We ran SCAN on Ga10P8SbAs (#6) (remark: doubtful: it includes the strain energy of another functional's geometry) and found that its mixing enthalpy with respect to R3m Ga5P4As and R3m Ga5P4Sb is 0.260 meV atom⁻¹.